a free-standing (100) film of 8 cation layers cut from tetragonal (P42/nmc) HfO2, indexed on a 3.6 × 3.6 × 5.2 Å cell, with 2 H2O taken up on each face per 37 Å² cell by one-shot HSE06 on r2SCAN+rVV10 orbitals and geometries (remark: not checked against measurements; sensitive to the arrangement of H; the k-mesh can miss a band edge) -> electron affinity from the bulk CBM, averaged over both surfaces -0.15 eV